| Formula | System | Theory | Remark | Result |
|---|---|---|---|---|
| a Ge dangling bond (backed by three Ge) near the interface of GeO2 on Ge(001) | 1.5 Å into the Ge from interface 2, total charge 0, reaction: Ge• + H2O → Ge-OH + H | DFT (r2SCAN) | one path at one site in one model; not checked against measurements | initial-state energy relative to the isolated neutral dangling bond and gas-phase H$_{2}$O -0.20 eV |
| Sb_2O≡Ga• centre near the interface of Al$_{2}$O$_{3}$ on Ga-terminated GaSb(001) | 0.2 Å into the GaSb from interface 1, the upper cation-terminated (001) face of GaSb against Al2O3, total charge 0, reaction: Ga• + H2O → Ga-OH + H | RPBE | one path at one site in one model; the released atom ends up bonded, not free; the reactants have a lower arrangement; not checked against measurements | initial-state energy relative to the isolated neutral dangling bond and gas-phase H$_{2}$O 0.97 eV |
| a Si dangling bond (backed by three C) near the interface of SiO2 on 4H-SiC(1-100) | 0.2 Å into the 4H-SiC from interface 1, total charge 0, reaction: Si• + H2O → Si-OH + H | DFT (r2SCAN) | one path at one site in one model; not checked against measurements | initial-state energy relative to the isolated neutral dangling bond and gas-phase H$_{2}$O -0.38 eV; energy of the transition state with respect to the neutral dangling bond plus free H$_{2}$O 0.69 eV |